t-Hf$_{0.5}$Zr$_{0.5}$O$_{2}$ (101) slab in vacuum (P42/nmc, 6 cation layers), indexing cell 3.6 × 3.6 × 5.2 Å, Hf–Zr alternating-plane order, bare faces, 2 Sm-for-Hf and 1 O vacancy per 45 Å² cell, dopants in the second cation layer from the surface by r2SCAN+rVV10 (remark: this method missed its lab check; the doped film is only metastable with the dopants in the middle; includes a rearrangement of a face with the dopants in the middle) → segregation energy from the film's middle (negative if favorable) -0.517 eV per Sm
2H-MoS2 (P63/mmc) with Ta on 3.12% of the Mo sites (5.8×10²⁰ cm⁻³), bulk layered crystal, periodic array of neutral dopants, at the undoped r2SCAN+rVV10 lattice, no spin-orbit coupling by TASK on r2SCAN+rVV10 geometries (remark: the same calculation in HSE06 missed its lab check) → optical effective mass (undoped host with as many holes in rigid bands) 0.811 m_e, unscreened plasma energy (undoped host with as many holes in rigid bands) 0.990 eV
hydroxylated m-ZrO$_{2}$(001) (7.5 bridging OH/nm²) after adsorption of 1.9 HF/nm², simulation cell with a 1.07 nm² cross-section parallel to the surface by r2SCAN+rVV10 → mean Bader charge (added H bonded to 1 O) 0.61 e, mean H-O bond length (added H bonded to 1 O) 0.964 Å
amorphous In-Ga-Zn oxide (In:Ga:Zn = 1:3:2), O atom (bonded to 1 Ga and 2 Zn; 3.75 Å from the defect) at an O vacancy (charge 0; the missing O was bonded to 2 Ga and 1 Zn; nearest metals Ga at 1.7 Å, Ga at 1.7 Å, Zn at 2.8 Å, Ga at 3.2 Å and Ga at 3.3 Å) by r2SCAN (remark: not checked against measurements; a learned potential made the glass; with the core hole its sign may differ) → initial-state O 1s binding-energy shift (relative to its element's mean in the defect-free film) -0.34 eV, initial-state O 1s binding-energy shift (relative to the same atom without the defect) -0.11 eV
Al$_{4}$Sb$_{3}$As (P$\bar{4}$3m, #215), B$_{Sb}$, chemically ordered alloy by HSE06 (remark: not converged with the cell's size) → emission width at 300 K (electron capture at charge -1) 0.31 eV
a shorted capacitor of tetragonal (P42/nmc) Hf0.5Zr0.5O2 (100) between Ru(0001) electrodes, 8 cation planes thick, ordered alloy, clamped to the polar phase's lattice, pseudocubic indices, fourfold axis in the plane along the polar phase's long axis, hcp Ru strained to fit the film, abrupt single-domain model by PBEsol with a finer k-mesh on r2SCAN+rVV10 geometries (remark: the same calculation in HSE06 missed its lab check; the electrode is strained by up to 5.9%) → electron barrier (mean of both interfaces) 1.59 eV, hole barrier (mean of both interfaces) 2.66 eV
dissociation of adsorbed HCOOH into adsorbed CHOH and O on Ru(10$\bar{1}$5) with 1.8 preadsorbed Cp ligands per nm², 1.69 nm² of surface per periodic cell by harmonic transition-state theory on rev-vdW-DF2 (remark: this method missed its lab check on clean surfaces' barriers) → log10 of the forward rate constant in s⁻¹ (200 °C) 4.9, log10 of the forward rate constant in s⁻¹ (300 °C) 6.3, log10 of the forward rate constant in s⁻¹ (400 °C) 7.2, log10 of the backward rate constant in s⁻¹ (300 °C, per site at unit coverages) -1.9
alpha-Ga$_{2}$O$_{3}$ (R$\bar{3}$c, #167), C$_{O}$, net charge -1, 1 unpaired e⁻, 1E20 defects/cc, free-carrier scattering omitted by HSE06 (partly with r2SCAN force constants) + T-matrix and Boltzmann transport (remark: the same calculation in r2SCAN missed its lab check on dopants that give free carriers; leaves out scattering by the defect's spin or reorientation; the change in the bonds probably reaches beyond the atoms calculated) → mean phonon-defect scattering rate from the mass change alone (1.5 THz) 0.00070 ns⁻¹, mean phonon-defect scattering rate from the mass change alone (2 THz) 0.0021 ns⁻¹, mean phonon-defect scattering rate from the mass change alone (3 THz) 0.0091 ns⁻¹, mean phonon-defect scattering rate from the mass change alone (4 THz) 0.020 ns⁻¹, mean phonon-defect scattering rate from the mass change alone (6 THz) 0.016 ns⁻¹, mean phonon-defect scattering rate from the mass change alone (8 THz) 0.37 ns⁻¹
hydrogen loss from adsorbed CH$_{3}$CH$_{2}$OH (CH$_{3}$CH$_{2}$OH* → CH$_{3}$CHOH* + H*) on the Rh(111) slab carrying 1.9 preadsorbed C5H4Me groups per nm², 1.57 nm² of surface per periodic cell by r2SCAN+rVV10//rev-vdW-DF2 (remark: not checked against measurements; the slab's lower magnetic state isn't used) → reaction energy (each species adsorbed separately) -0.18 eV
hexagonal gallium mononitride, Tc atom occupying a Ga lattice site, charge +1, spin 1/2, about Cs symmetry, nucleus: Ga with 4 N at 1.94 to 1.97 Å, 3.28 Å from the atom with the most spin, mean of 2 alike by PBEsol on HSE06 geometries → quadrupole coupling eQVzz/h of ⁶⁹Ga 7.18 MHz, net spin on the atom (in its Voronoi cell) 0.003 electrons
gas-phase dissociative ionization e⁻ + MnCp(C2H4)(CO)2 → Mn(C2H4)(CO)2⁺ + Cp + 2 e⁻ by r2SCAN-D4//ωB97X-D3(BJ) (remark: not checked against measurements; the double hybrid and the other functionals disagree) → thermochemical threshold energy at 0 K 10.72 eV
capacitor at V = 0 (film: wurtzite Al$_{0.67}$Sc$_{0.33}$N (0001), both electrodes: TiN (111) with Ti termination), 8 cation planes thick, ordered alloy with zigzag chains of the rarer cation, rock-salt TiN strained to fit the film, single domain, with Al in place of the metal of the electrode's first plane at its top interface, at the bottom electrode by LDA on r2SCAN+rVV10 geometries (remark: the same calculation in r2SCAN+rVV10 missed its lab check; the electrode is strained by up to 5.6%; an interface reacted; includes any change in the interface's bonding) → change in the electron barrier on polarization switching (pointing away from the electrode minus toward it) -0.92 eV
amorphous Ga-Zn mixed oxide with a molar Ga-to-Zn ratio of 1:1, O atom (neighbours Ga at 1.84 Å (which has 4 O), Ga at 1.86 Å (4 O), Zn at 1.95 Å (4 O)), no defects, quench no. 8, restructured to lower energy, spectral broadening 1 eV, energy calibration based on the experimental peak position of ZnO by r2SCAN with half a core hole (remark: such values missed their lab check; a learned potential made the glass) → onset of the O K-edge absorption (where the cross-section reaches 0.25 Mb) 532.72 eV, centroid of the O K-edge absorption (over 528 to 548 eV) 539.14 eV, peak energy of the O K-edge absorption (1st of 3 peaks) 535.5 eV, peak energy of the O K-edge absorption (2nd of 3 peaks) 537.7 eV, peak energy of the O K-edge absorption (3rd of 3 peaks) 546.8 eV
O vacancy with 2 La in place of 2 Hf beside it near the interface of orthorhombic HfO2(100) on amorphous SiO2, orthorhombic HfO$_{2}$ side, distance to interface 1 = 0.3 Å by HISS (remark: one site in one model; the same calculation in HSE06 missed its lab check) → transition level above valence band of orthorhombic HfO2 (0/-2) 5.60 eV
MoSi2(110) surface step SiICH3(a) → SiCH3(a) + I(a) (tetragonal phase, Mo/Si-terminated) by r2SCAN+rVV10//rev-vdW-DF2 (remark: not checked against measurements) → reaction energy (each species adsorbed separately) -0.59 eV
Ruddlesden-Popper Sr5Ti4O13 with 2 La for Sr and 2 Al for Ti in 2 formula units, lowest arrangement found, stress-free, space group P-1, the ideal Ruddlesden-Popper cell's axes a ≤ b by PBEsol (remark: not checked against measurements; its symmetry isn't settled) → lattice constant a 3.859 Å, lattice constant b 3.860 Å, lattice constant c 35.610 Å, volume per formula unit 265.25 Å³, mean bond angle at the anions that join octahedra 172.6 degrees, largest deviation of a cell angle from 90° 0.1 degrees
NbC (Fm$\bar{3}$m, #225), Mn$_{Nb}$ by PBEsol on r2SCAN geometries (remark: not checked against measurements; the ideal crystal is unstable in this method) → solution energy (against bulk Mn and bulk Nb) 2.58 eV
gas-phase protonolysis TS for MoBr$_{4}$ + CH$_{3}$CH(CH$_{3}$)OH → Mo(CH$_{3}$CH(CH$_{3}$)O)Br$_{3}$ + HBr, along the triplet reaction path by ωB97X-D3(BJ) → H-Br distance (forming bond) 1.56 Å, H-Br Mayer bond order (forming bond) 0.69
the aqueous cleavage of the Si-O bond of Si(CH3)2-O in the ring Si(CH3)2O(SiH2O) (a cluster model of a low-k organosilicate) by H3PO4, 3 further explicit waters, etchant at 1 mol/L, associative path by ωB97M-V/SMD//B3LYP-D4 (remark: this method missed its lab check) → electronic energy of the product complex relative to the separated reactants -147.3 kJ/mol
amorphous La2Hf2O7, reaction Hf-O + HF → Hf-F + H-O of one molecule with one Hf-O bond, at one 2.3 Å bond picked as typical, with the attacked Hf bonded to 7 O, and the leaving O to 3 Hf and 2 La at angles of 80°, 93°, 99° and 159° to the bond by r2SCAN+rVV10 (remark: a learned potential made the glass) → calculated gap of the cell at Γ (before the molecule comes) 4.23 eV
transition state of the gas-phase oxygen transfer Ir(hfac)(CO)2 + N2O → IrO(hfac)(CO)2 + N2, singlet path, step 2 of 2; hfac: hexafluoroacetylacetonate by ωB97X-D3(BJ) → N-O distance (bond that the reaction breaks) 1.64 Å, N-O Mayer bond order (bond that the reaction breaks) 0.54, Ir-O distance (bond that the reaction forms) 2.18 Å, Ir-O Mayer bond order (bond that the reaction forms) 0.54
grain-boundary diffusion of Ti along the Σ11 (113)[1$\bar{1}$0] symmetric tilt boundary of fcc Cu by RPBE (remark: the same calculation in r2SCAN missed its lab check) → segregation energy from its most stable site in bulk Cu (negative if bound) -0.13 eV
clean β-Si$_{3}$N$_{4}$(0001) surface, band of the rock of CH3 bonded to N (mixed with the N-C stretch of CH2 bonded to C and N; N-C stretch of CH3 bonded to N; the 2nd highest in wavenumber of 3 such; 6 modes per cell) at the reacting site after the step Hf(NEtMe)4 → Hf(NEtMe)3* + NEtMe*, cell covering 1.5 square nanometres by r2SCAN+rVV10 (remark: such values missed their lab check in r2SCAN+rVV10; the product may have lower forms) → harmonic wavenumber (intensity-weighted mean) 1153 cm-1
CuI + SiH$_{2}$Cl$_{2}$ → Cu(SiHCl$_{2}$) + HI (silylation, gas phase) by transition-state theory with Eckart tunneling on PW6B95-D3(BJ)//ωB97X-D3(BJ) (remark: not checked against measurements) → log10 of the rate constant in cm³ molecule⁻¹ s⁻¹ (100 °C, high-pressure limit) -24.0, log10 of the rate constant in cm³ molecule⁻¹ s⁻¹ (200 °C, high-pressure limit) -21.6, log10 of the rate constant in cm³ molecule⁻¹ s⁻¹ (300 °C, high-pressure limit) -20.0, log10 of the rate constant in cm³ molecule⁻¹ s⁻¹ (400 °C, high-pressure limit) -18.9